Within r2SCAN+rVV10, the (031) surface of Cs4CdPdTe4 (space group Ibam) (remark: perhaps lowered by a distortion) is found to have a surface energy of 0.24 J/m2.
Within r2SCAN+rVV10, the Ga4Sb3As (1 1 0) surface (space group I-42m) is found to have a surface energy of 0.71 J/m2.
Within r2SCAN, the (102) surface of LiSr2AlBi2H2 (space group P-4m2) (remark: may be polar) is found to have a surface energy of 0.48 J/m2.
the Al2IrRu2CoTi2 (01-15) surface (space group R3m) (non-spin-polarized) was studied in r2SCAN (remark: may be polar), where its surface energy equals 3.04 J/m2.
Within PBEsol, the Ru2TiSc (1 1 2) surface (space group P4/mmm) is found to have a surface energy of 2.56 J/m2.
The (132) surface of BaSr2Ca2Ge2N6 (space group C2/m) was studied in r2SCAN, where its surface energy equals 0.94 J/m2.
the GaTl2Ge2Si2BO12 (1 0 0) surface (space group C2/c) was studied in r2SCAN, where its surface energy equals 0.69 J/m2.
Within r2SCAN, the (103) surface of Fe3Rh2Ir3 (space group P4/mmm) is found to have a surface energy of 2.41 J/m2.
Within PBEsol, the (10-13) surface of CuIrTe2 (space group P-3m1) is found to have a surface energy of 0.68 J/m2.
the Sc3PbTe6 (10-14) surface (space group R-3) was studied in r2SCAN, where its surface energy equals 0.27 J/m2.
Within r2SCAN+rVV10, the trifluoramine oxide (3 0 -2) surface (space group P2_1/c) is found to have a surface energy of 0.10 J/m2.
the ReHf2B2 (3 0 1) surface (space group P4/mbm) was studied in r2SCAN, where its surface energy equals 3.36 J/m2.
Within r2SCAN+rVV10, the Cs2TeSe2 (0 2 1) surface (space group Cmc2_1) is found to have a surface energy of 0.28 J/m2.
The (331) surface of pyrochlore La2Hf2O7 (space group Fd-3m) was studied in r2SCAN (remark: may be polar), where its surface energy equals 1.42 J/m2.
Within r2SCAN, the SnCa3S4 (1 1 0) surface (space group Pm-3m) is found to have a surface energy of 0.56 J/m2.
the AlGe2Si2As (01-14) surface (space group P3m1) was studied in r2SCAN (remark: may be polar), where its surface energy equals 1.19 J/m2.